low-density amorphous InGaZnO4 (4.75 g/cm³), O atom (neighbours Ga at 1.85 Å (which has 4 O), Zn at 1.89 Å (3 O), In at 2.27 Å (4 O); 3.57 Å from the defect) at an O vacancy holding one H (charge 0; as H on metal; the missing O was bonded to 2 In and 1 Ga; nearest metals Ga at 1.7 Å, In at 2.7 Å, Zn at 3.3 Å, Ga at 3.3 Å and In at 3.4 Å) by LAK on r2SCAN geometries (remark: a learned potential made the glass) => local s spin magnetization inside the PAW sphere 0.008 electrons, p component of the local spin magnetization in the PAW sphere 0.057 electrons